Calculated properties

compound; case; method; remark; Eth (thermochemical, 0 K) [eV]
gas-phase dissociative ionization e⁻ + IrCp(C2Me2) → IrCp + MeC≡CMe⁺ + 2 e⁻; C2Me2: 2-butyne; PBE0-D3(BJ)//ωB97X-D3(BJ); not checked against measurements; 13.57